Simulation summary

Compound; System; Functional; Remark; Mean initial-state O 1s binding-energy shift (of the 4 bonded to 3 In, relative to the mean of all) [eV]; Mean initial-state O 1s binding-energy shift (of the 3 bonded to 3 In and 1 Ga, relative to the mean of all) [eV]; Mean initial-state O 1s binding-energy shift (of the 3 bonded to 3 In and 1 Zn, relative to the mean of all) [eV]; Mean initial-state O 1s binding-energy shift (of the 11 bonded to 1 In and 2 Ga, relative to the mean of all) [eV]; Mean initial-state O 1s binding-energy shift (of the 25 bonded to 1 In, 1 Ga and 1 Zn, relative to the mean of all) [eV]; Mean initial-state O 1s binding-energy shift (of the 4 bonded to 1 In, 1 Ga and 2 Zn, relative to the mean of all) [eV]
reduced-density amorphous InGaZnO4 (ρ = 5.24 g cm⁻³); 96 O atoms, quenched structure 5, no defects; DFT-r2SCAN; "not checked against measurements; a learned potential made the glass"; -0.29; 0.11; -0.06; 0.28; -0.14; 0.17